Calculated properties

Q: What does r²SCAN+rVV10 give for a Co_{i} center in zinc blende AlSb (remark: this charge state isn't settled)?
A: The closest cobalt–aluminum distance, charge state 0 is 2.59 angstrom and the closest cobalt–aluminum distance, charge state -2 is 2.31 angstrom.